Computed values

PBEsol on r2SCAN+rVV10 geometries run on free-standing (001) slab of monoclinic (P21/c) HfO2 with 6 cation layers, 2×1 cell, bare, 1 Nb on Hf sites and 1 N on O sites per 53 Å² cell, dopants in the outermost cation layer (remark: the same calculation in r2SCAN+rVV10 missed its lab check) finished: E_seg (vs. film center, < 0 favorable) = -0.828 eV per Nb